DFT results

Formula; Symmetry; Method; Electronic permittivity in HSE06
Li2CN2; I4/mmm; HSE06, on the structure from r2SCAN; 2.61
Li2O2; P-6m2, #187; HSE06, on the structure from r2SCAN; 2.68
Li3Ti4NiPt3In3Sn; Cm, #8; HSE06, on the structure from r2SCAN+rVV10; 19.63
La2Ti4O11; P2_1, #4; HSE06, on the structure from HSEsol; 5.51